{"compound": "(110)-oriented Sc5CoGa4 surface", "space_group": "P4/mmm, no. 123", "system": "6.8 Å film", "method": "r2SCAN", "mean density of states in a window of roughly ±0.2 eV centred on EF [states/eV per atom]": 0.691, "spin polarization around the Fermi energy [%]": 3.44, "maximum atom-resolved spin moment [μB]": 1.565}
{"compound": "TaS5", "space_group": "P2_1/m, no. 11", "system": "2D form, 2 layers", "method": "HSE06+D3(BJ)", "mean density of states in a window of roughly ±0.2 eV centred on EF [states/eV per atom]": 0.210}
{"compound": "Sc2N", "space_group": "P63mc", "system": "(11-20) surface, 4.8 Å film", "method": "r²SCAN+D3(BJ)", "mean density of states in a window of roughly ±0.2 eV centred on EF [states/eV per atom]": 1.268}
{"compound": "(11-20)-oriented Ti4InSiC2 surface", "space_group": "P-6m2, no. 187", "system": "7.7 Å film", "method": "r2SCAN", "mean density of states in a window of roughly ±0.2 eV centred on EF [states/eV per atom]": 0.520}